First-principles data

r2SCAN+rVV10 predicts that the band of the O-H stretch of weakly hydrogen-bonded OH bonded to Si (the lower in wavenumber of 2 such; one mode per cell) at the reacting site after the step O-Hf(C5H5)(OH)2* + H2O → O-Hf(OH)3* + CpH (earlier: HfCp(NMe2)3 binds at O-H and loses NMe2 as HNMe2, then H2O replaces the grafted group's NMe2 with OH, releasing HNMe2 (twice)) on hydroxylated (101) face of α-cristobalite SiO2 with 4.9 OH nm⁻² present as single silanols (cell area 1.6 nm²) (remark: the product may have lower forms) has a mean length of the bonds involved in the stretch of 0.968 angstrom, a bond-parallel Cartesian force constant k∥ between the two bonded atoms of 47.5 eV/Å² and a d(H···O) of 2.39 angstrom.